Calculated properties

Within PET-OMat-S (machine-learned potential), MnFePd2PtNi3 (Pmmm, No. 47) is found to have an energy relative to the composition-weighted average of MnFePt3Ni3 and MnFePd3Ni3 in their Pmmm forms of 8.929 meV per atom.